Simulation summary

## TiSnO4 in Cmmm, oxygen-site vacancy (V_O)
the study of a defect (r2SCAN, against HSE06's band edges) results
energy to form one oxygen vacancy in the most reducing (O-poor) limit, with the Fermi level at the centre of the band gap: -0.49 eV